Calculated properties

| Formula | Case | Theory | Remark | Result |
|---|---|---|---|---|
| gaseous Ru(CO)3(NCMe) | name: (acetonitrile)tricarbonylruthenium | ωB97M-V without VV10//ωB97X-D3(BJ) | - | magnitude of the dipole moment 8.50 D |
| gaseous IrI(CO) | name: carbonyliodoiridium | ωB97M-V without VV10//ωB97X-D3(BJ) | a ground state's spin is unsure | magnitude of the dipole moment 2.56 D |
| gaseous NiHI(CO)3 | - | ωB97X-D3(BJ) | - | permanent electric dipole moment (μ) 3.63 D |
| gaseous WF5(OEt) | - | PBE0-D3(BJ) | - | magnitude of the dipole moment 5.03 D; ε_HOMO -10.11 eV; calculated E_LUMO − E_HOMO 6.55 eV; vibrational zero-point energy 217.5 kJ mol⁻¹; standard absolute molar entropy, 298 K 452 J/(mol K); harmonic ν̃ of the most intense IR band 686 1/cm |
| gaseous Ga(NH2) | name: amidogallium | ωB97M-V without VV10//ωB97X-D3(BJ) | - | magnitude of the dipole moment 0.58 D |
| gaseous W(OH)2 | name: dihydroxotungsten | ωB97M-V without VV10//ωB97X-D3(BJ) | a ground state's spin is unsure | magnitude of the dipole moment 0.03 D |
| gaseous InF3 | - | ωB97X-D3(BJ) | - | permanent electric dipole moment (μ) 0.01 D |
| gaseous Ga(iPr)Cl2 | - | PBE0-D3(BJ) | - | magnitude of the dipole moment 3.28 D; ε_HOMO -8.13 eV; calculated E_LUMO − E_HOMO 6.88 eV; vibrational zero-point energy 251.6 kJ mol⁻¹; standard absolute molar entropy, 298 K 404 J/(mol K); harmonic ν̃ of the most intense IR band 424 1/cm |
| gaseous AlH | name: aluminium monohydride | ωB97M-V without VV10//ωB97X-D3(BJ) | - | magnitude of the dipole moment 0.39 D |
| In + Tl system (two neutral atoms in free space) | μ < 0 if Tl is δ−, lowest-energy electronic solution found | scalar-relativistic r2SCAN | - | dipole moment at a separation of 0.4 Å -1.04 D; dipole moment at a separation of 0.45 Å 3.19 D; dipole moment at a separation of 0.5 Å 2.80 D; dipole moment at a separation of 0.6 Å 0.58 D; dipole moment at a separation of 0.7 Å -0.34 D; dipole moment at a separation of 0.8 Å -0.72 D |
| gaseous SiMe3(dmp) | name: (3-dimethylaminopropyl)trimethylsilane | ωB97M-V without VV10//ωB97X-D3(BJ) | - | magnitude of the dipole moment 0.50 D |
| gaseous AsMe2Ph | name: dimethyl(phenyl)arsine | ωB97M-V without VV10//ωB97X-D3(BJ) | - | magnitude of the dipole moment 0.90 D |